Calculated properties

With DFT (r2SCAN), we obtain for AuTa$_{3}$ (space group No. 65) a crystal density of 17.37 g/cm³, an average nearest-neighbor distance ⟨d$_{NN}$⟩ of 2.816 Å, an a-axis lattice constant of 3.477 Å, a lattice parameter b of 4.431 Å, a c of 9.181 Å and a mean Au-site bond distance (CN = 14) of 3.031 Å.